a single Cu adatom on Cu(111) with Mo in a quarter of its top layer / transition-state theory on RPBE with PBEsol's prefactor (remark: not checked against measurements; the added element's arrangement is assumed; only a scale, as the barrier is under 3 kT) / rate constant k_hop(250 °C) per path, easiest direction 1.3e+11 s⁻¹ / rate constant k_hop(400 °C) per path, easiest direction 2.6e+11 s⁻¹
amorphous HfO2 with 6.7 OH/nm², tetrakis(tert-butoxo)hafnium adsorbed on a full inhibitor layer of bis(dimethylamino)dimethylsilane (bound by SiMe2(NMe2)2 + H* → SiC4H12N* + C2H7N; 1.7 per nm²), less one molecule per cell,, 1.19 nm² cell / r2SCAN+rVV10 (remark: crowded by its periodic images; one patch of a glass that a learned potential made) / minimum H(molecule)–Hf(surface) distance 3.03 angstrom / z(Hf, precursor) − z(top heavy atom, undisturbed layer) -0.4 angstrom / net Bader charge of the adsorbed molecule -0.01 e
bare Co(0001), reaction MoO2Cl2 → MoOCl2* + O*, 0.84 nm² cell / RPBE//r2SCAN+rVV10 (remark: r2SCAN+rVV10 missed its lab check on barriers) / energy barrier with respect to the adsorbed state 0.69 eV / transition-state energy relative to the separated reactants 0.23 eV
gas-phase dissociation TaCl4(NMe2) → TaCl4 + NMe2 / PBE0-D3(BJ)//ωB97X-D3(BJ) (remark: not checked against measurements) / bond dissociation energy at 0 K 3.16 eV
gaseous Zr(OiPr)⁻, triplet, anion of: isopropoxozirconium / B2GP-PLYP-D3(BJ)//ωB97X-D3(BJ) (remark: the singlet is spin-contaminated, so the true gap is probably about twice this; spin-contaminated) / singlet energy relative to the triplet (without ZPE) 0.22 eV
reaction MoH2Cp2* → MoH2(cyclo[CCHCHCHCH])(Cp)* + H* on Mo(110) precovered with 4.6 NH per nm², 1.75 nm² cell / r2SCAN+rVV10//rev-vdW-DF2 (remark: the same calculation in rev-vdW-DF2 missed its lab check on clean surfaces' barriers; the clean surface's value is doubtful) / change in transition-state energy from the clean surface, with both energies relative to the gas 1.04 eV
SiH3Cl/C54-TiSi2(001) adsorption system with a bare substrate, coverage 0.64 per nm², intact / r2SCAN+rVV10 (remark: not checked against measurements; the thin slab distorts; the surface is metastable, as it has a lower form; at best metastable, as a reacted form is lower in r2SCAN+rVV10) / adsorption energy, negative when adsorption is favourable -1.22 eV
tantalum mononitride (space group No. 187), tungsten impurity atoms dissolved, rich limits set by the pure elements or spontaneous vacancies, ignoring other compounds / RPBE on r2SCAN geometries (remark: not checked against measurements) / equilibrium activation energy for diffusion by the interstitial mechanism, relative to its most stable site (Ta-rich limit) 13.75 eV / equilibrium activation energy for diffusion by the interstitial mechanism, relative to its most stable site (N-rich limit) 15.64 eV